{"compound": "hexagonal Mg₃CuAl₃Ge₂ (magnesium copper aluminum germanide)", "space_group": "P-62m", "system": "(10-10) surface, 11.6 Å thick film", "method": "DFT-HSE06", "WF [eV]": 3.89}
{"compound": "Ti-W-Cu compound TiWCu", "system": "(100) film, approximately 8 Å thick, indexed in the ordered unit cell, with Ag on the outermost Cu sites", "method": "DFT-PBEsol", "WF [eV]": 4.05}
{"compound": "trigonal V-W compound V₂W (10-10)", "space_group": "P-3m1", "system": "7.3 Å thick film", "method": "DFT (LDA)", "WF [eV]": 4.13}
{"compound": "monoclinic Pt-Pd-Ag compound PtPd₂Ag₆ (100)", "space_group": "C2/m", "system": "16.9 Å thick film", "method": "DFT-r2SCAN", "WF [eV]": 4.30}
{"compound": "tetragonal Zr-Ti-Co compound ZrTi₄Co (110)", "space_group": "P4/mmm", "system": "6.3 Å thick film", "method": "DFT-PBEsol", "WF [eV]": 3.98}
{"compound": "tetragonal Cr-Ru compound Cr₃Ru (110)", "space_group": "P4/mmm", "system": "4.0 Å thick film", "method": "DFT-PBEsol", "remark": "doubtful", "WF [eV]": 4.84}
{"compound": "monoclinic EuTiO₃Cl (100)", "space_group": "C2/m", "system": "9.3 Å thick film", "method": "DFT-PBEsol", "WF [eV]": 5.50}
{"compound": "cubic Eu-Pd compound EuPd₃ (111)", "space_group": "Pm-3m", "system": "4.7 Å thick film", "method": "HSEsol", "WF [eV]": 3.68}
{"compound": "tetragonal Mo-Ni compound MoNi₂ (001)", "space_group": "I4/mmm", "system": "5.4 Å thick film", "method": "vdW-DF3-opt1", "WF [eV]": 4.35}
{"compound": "rhombohedral Ta₂RuCoSi₂ (tantalum ruthenium cobalt silicide)", "space_group": "R-3m", "system": "(11-20) surface, 5.9 Å thick film", "method": "r2SCAN+rVV10", "WF [eV]": 4.56}
{"compound": "V5Cr4Ni", "space_group": "P4/mmm", "system": "(101) surface, 11.3 Å film", "method": "DFT-r2SCAN", "WF [eV]": 3.70}
{"compound": "monoclinic Ta-W-Mo compound Ta₄W₃Mo₄ (100)", "space_group": "C2/m", "system": "14.3 Å thick film", "method": "DFT-PBEsol", "WF [eV]": 3.93}
{"compound": "Mn3Fe2Co2", "space_group": "R-3m", "system": "(11-20) surface, 3.6 Å film", "method": "DFT-HSE06", "remark": "doubtful", "WF [eV]": 3.61}
{"compound": "tetragonal Hf-Pt-Ni-Zn compound HfPtNiZn (100)", "space_group": "I-4m2", "system": "5.9 Å thick film", "method": "DFT-HSE06", "WF [eV]": 4.10}
{"compound": "Sc₅GeS₅", "system": "(100) film, thickness: approx. 11 Å, indexing: ordered cell", "method": "DFT-HSE06", "WF [eV]": 3.45}
{"compound": "gamma-SrRh₂As₂ (101)", "system": "19.1 Å thick film", "method": "DFT-HSE06", "WF [eV]": 4.34}
{"compound": "tetragonal PuTe₂ (plutonium telluride)", "space_group": "P4/nmm", "system": "(100) surface, 10.9 Å thick film", "method": "DFT-PBEsol", "WF [eV]": 4.73}
{"compound": "cubic Ti-Ir compound Ti₃Ir (110)", "space_group": "Fm-3m", "system": "8.8 Å thick film", "method": "rev-vdW-DF2", "WF [eV]": 4.38}
{"compound": "In2SSeTe", "system": "neutral In vacancy (5-fold site) in a sheet, 35-atom cell", "method": "DFT-PBEsol", "remark": "doubtful: the cells may differ in a second way, such as a distortion that only some of them made, so their differences needn't come from the stated change", "WF [eV]": 4.82}
{"compound": "trigonal Ru-Co-Ni compound Ru₂Co₃Ni (11-20)", "space_group": "P3m1", "system": "7.8 Å thick film", "method": "HSEsol", "remark": "doubtful", "WF [eV]": 4.34}
{"compound": "Sr-Sn-Bi compound Sr₂Sn₂Bi", "system": "(110) film, approximately 9 Å thick, indexed in the ordered unit cell, with Cd on the outermost Sn sites", "method": "DFT-PBEsol", "WF [eV]": 2.68}
{"compound": "trigonal Rh-Au-Zn compound Rh₂Au₃Zn₄ (11-20)", "space_group": "P-3m1", "system": "8.6 Å thick film", "method": "DFT-PBEsol", "WF [eV]": 4.86}
{"compound": "WIrRh", "system": "(010) film, about 9 Å thick (on the ordered crystal's own axes), with Ru for the outermost Ir", "method": "DFT-r2SCAN", "WF [eV]": 4.97}
{"compound": "monoclinic Fe-Co-Pt compound Fe₃Co₂Pt₄ (001)", "space_group": "C2/m", "system": "15.0 Å thick film", "method": "DFT-PBEsol", "WF [eV]": 4.43}
{"compound": "Ti2Co2NiSi4", "space_group": "P-3m1", "system": "(11-20) surface, 7.6 Å film", "method": "DFT-r2SCAN", "WF [eV]": 4.45}
{"compound": "tetragonal Rh-Ag-In compound Rh₅AgIn₄ (101)", "space_group": "P4/mmm", "system": "12.5 Å thick film", "method": "DFT-r2SCAN", "WF [eV]": 3.93}
{"compound": "GeO₂", "system": "(001) film, approximately 10 Å thick, with Te on the outermost O sites", "method": "SOGGA", "remark": "doubtful", "WF [eV]": 5.30}
{"compound": "hexagonal La-Pt-Ga compound LaPt₂Ga (11-20)", "space_group": "P6₃/mmc", "system": "10.9 Å thick film", "method": "DFT-HSE06", "WF [eV]": 3.65}
{"compound": "Ti3GaC", "space_group": "P4/mbm", "system": "(100) surface, 11.6 Å film", "method": "HISS", "WF [eV]": 2.64}
{"compound": "η-Mn₃N₂ (110)", "space_group": "I4/mmm", "system": "5.9 Å thick film", "method": "DFT-r2SCAN", "remark": "not the ground state", "WF [eV]": 3.57}
{"compound": "Zr-Fe-In compound Zr₂FeIn", "system": "(110) film, approximately 9 Å thick, indexed in the ordered unit cell, with Al on the outermost In sites", "method": "DFT-r2SCAN", "WF [eV]": 4.04}
{"compound": "Hf3Si", "system": "(100) film, about 11 Å thick, with Ti for the outermost Hf", "method": "DFT-HSE06", "WF [eV]": 3.83}